Calculated properties

With the Boltzmann equation for a metal (r2SCAN, scaled by Ziman's formula, with PBEsol's spin-orbit correction), we obtain for L21 Ni₂HfAl a Ziman resistivity ρ_e-ph at T = 77 K (r²SCAN plus SOC correction, if any) of 7.38 micro-ohm cm.
Calculations on Zr₂SnC MAX phase with the Boltzmann equation for a metal (r2SCAN, scaled by Ziman's formula, with PBEsol's spin-orbit correction) yield a Ziman resistivity ρ_e-ph at T = 77 K (r²SCAN plus SOC correction, if any) of 2.70 micro-ohm cm.